crystal  space group  case  functional  result
low-temperature monoclinic BaBiO3  P21/c  +3% biaxial strain parallel to (001)  r2SCAN  longest center-to-vertex distance in the Bi coordination polyhedron 2.377 angstrom; relative change in the (001) interplanar spacing -1.880 %
BiAs2InSe2Te4  Pm  -1.5% biaxial strain parallel to (001)  r2SCAN+rVV10  longest center-to-vertex distance in the Bi coordination polyhedron 3.166 angstrom; relative change in the (001) interplanar spacing 1.558 %
Bi2S3  Pccn  -  r2SCAN  longest center-to-vertex distance in the Bi coordination polyhedron 3.515 angstrom
Bi4Te4SeS  P2/m  -1.5% uniaxial strain along [010]  HSE06+D3  longest center-to-vertex distance in the Bi coordination polyhedron 3.062 angstrom; average Poisson strain 0.514 %
ScBiO3  Cc  uniaxially strained by +0.75% along [001]  PBEsol  longest center-to-vertex distance in the Bi coordination polyhedron 2.465 angstrom; average Poisson strain -0.220 %